Computed values

Within rev-vdW-DF2, the band of the C-O stretch of O bonded to C and Ru (the higher in wavenumber of 2 such; one mode per cell) at the reacting site before the step W(CO)5* → W(CO)4* + CO* (earlier: W(CO)6 dissociates at its bond to CO) on bare Ru(0001) (1.0 nm² cell) is found to have a mean internuclear distance r of the bonds taking part in the stretch of 1.230 Å.
Within rev-vdW-DF2, the band of the symmetric Si-Cl stretch of Cl bonded to Si (mixed with the motion of the slab's own bonds; Ge-Si stretch of Si bonded to three Cl and Ge; the lower in wavenumber of 2 such; one mode per cell) at the reacting site after the step SiHCl3(g) → SiCl3* + H* (at the two atoms of one dimer (bare Si and bare Ge)) on clean Si(001)-2×1 (2.4 nm² cell) (remark: the product may have lower forms) is found to have a mean internuclear distance r of the bonds taking part in the stretch of 2.067 Å.
Within r²SCAN+rVV10, the band of the antisymmetric C-H stretch of CH3 bonded to Si (4 modes per cell) at the reacting site after the step O-H* + SiMe3(OEt) → O-SiMe2(OEt)* + CH4 on amorphous SiO2 with a surface OH density of 4.1 nm⁻² (A_cell = 1.5 nm²) (remark: one small patch, and a learned potential made the glass; the product may have lower forms) is found to have a mean internuclear distance r of the bonds taking part in the stretch of 1.093 Å and a Cartesian IFC between the bonded atoms in the bond direction of 30.3 eV/Å².
Within r²SCAN+rVV10, the band of the Ga-C stretch of CH3 bonded to Ga (one mode per cell) at the reacting site after the step GaMe3 → GaMe2* + Me* on bare molybdenum (110) substrate (A_cell = 1.1 nm²) (remark: the product may have lower forms) is found to have a mean internuclear distance r of the bonds taking part in the stretch of 1.973 Å and a Cartesian IFC between the bonded atoms in the bond direction of 10.3 eV/Å².